Simulation summary

Within r2SCAN, SrGaSiH [No. 156] (temperature: 600, doping: 20) is found to have an electron m*_cond at n = 10²⁰ cm⁻³ and 600 K of 0.31 mₑ, a Fermi surface complexity factor at 600 K for an electron concentration of 10²⁰ cm⁻³ of 5.7, an n-type PF_max (best axis, 600 K, τ = 10 fs) of 48.3 μW/(cm K²), a conductivity effective mass at a hole concentration of 10²⁰ cm⁻³ and 600 K of 0.58 mₑ, a Fermi surface complexity factor at 600 K for a hole concentration of 10²⁰ cm⁻³ of 1.5 and a best-axis power factor S²σ at optimal hole doping at 600 K for a relaxation time of 10 fs of 25.9 μW/(cm K²).

Within HSE06, AgPd2S3 [No. 164] is found to have a calculated band gap of 0.54 eV.